DFT results

An Al atom (bonded to C and 2 Cl, and to O of the surface) of intact adsorbed AlMeCl2 on Si(100)-(2×1) slab with one OH at the same end of every dimer in a row and one H at the opposite end (areal coverage of 0.85 per square nanometer) was studied in r2SCAN+rVV10 (remark: the surface is metastable, as it has a lower form), where its Al–C bond length equals 1.93 Å, its shortest Al–Cl bond equals 2.14 Å, its Al-Cl bond length (max) equals 2.17 Å, its d(Al–O_surf) equals 1.86 Å and its vertical distance above the highest heavy atom of the adsorbate-free surface equals 1.4 Å.